{"formula": "orthorhombic TaOsTe4", "sg": "No. 31", "xc": "r²SCAN+rVV10", "elastic shear modulus [GPa]": 22, "Young's modulus [GPa]": 56}
{"formula": "monoclinic BiO2", "sg": "No. 15", "case": "temperature: 300", "xc": "Boltzmann equation in PET-MAD, on a structure that the potential relaxed and DFT didn't", "off-diagonal fraction κOD/κL at room temperature (phonon Boltzmann transport, MLFF) [%]": 6.00, "MLIP-BTE ratio of four-phonon to total scattering for heat-conducting modes at room temperature [%]": 7.9, "phonon mean free path at 50% cumulative lattice thermal conductivity at room temperature (BTE, machine-learning potential) [nm]": 16.2, "lattice thermal conductivity κa at room temperature (Boltzmann transport, ML potential) [W m-1 K-1]": 5.03, "BTE-calculated LTC along the b axis at room temperature using a machine-learning force field (MLFF) [W m-1 K-1]": 4.02, "κL along c at room temperature (MLIP-BTE) [W m-1 K-1]": 5.20}
{"formula": "KSmB12", "sg": "Fm-3m", "case": "(100) surface", "xc": "DFT-r2SCAN", "surface formation energy [J m⁻²]": 2.56}
{"formula": "tetragonal Ga2SnTe", "sg": "No. 122", "xc": "DFT-r2SCAN", "density [g/cm³]": 5.33, "energy relative to the most stable decomposition products [meV per atom]": 36, "E_coh per atom [eV atom⁻¹]": 2.98}
{"formula": "rhombohedral Sn3Te4", "sg": "No. 166", "xc": "Boltzmann equation in the hybrid HSE06+D3", "remark": "without scattering by electrons; metallic, and in good metals electrons carry most of the heat; the lattice part leaves out scattering by electrons, so may be too high", "ratio of κL along the most conductive direction to that along the least conductive at room temperature (Boltzmann transport, HSE06)": 2.11, "min. principal κL (300 K, BTE, HSE06) [W m-1 K-1]": 1.20, "directionally averaged HSE06 κL at room temperature [W m-1 K-1]": 2.1}
{"formula": "tetragonal AgIn3P2Se2", "sg": "No. 115", "xc": "r²SCAN+rVV10", "r2SCAN Boltzmann-transport lattice thermal conductivity κl along the best-conducting direction at room temperature [W m-1 K-1]": 2.12}
{"formula": "orthorhombic SrCu5P3", "sg": "No. 63", "case": "wavelength: 633, thickness: 10", "xc": "r²SCAN, from the optical spectrum", "plasma frequency of the Drude term [eV]": 3.45}
{"formula": "Cu2CdSiS4", "sg": "Pmn21", "xc": "AMSET without the carriers' screening of phonons (r²SCAN's bands fitted to HSE06's, with spin-orbit coupling)", "polar optical phonon (POP) fraction of intrinsic electron scattering at 600 K [%]": 92, "n-type power factor anisotropy at 600 K (AMSET, best-axis peak over worst-axis value at the same doping)": 1.8, "peak n-type thermoelectric power factor S²σ at 600 K along the most favorable axis, from AMSET [μW/(cm K²)]": 6.1, "electrical conductivity at an electron concentration of 10¹⁹ cm⁻³ and 600 K (AMSET) [S/cm]": 92, "AMSET-calculated mobility at 600 K for an electron concentration of 10¹⁹ cm⁻³ [cm2/V·s]": 57}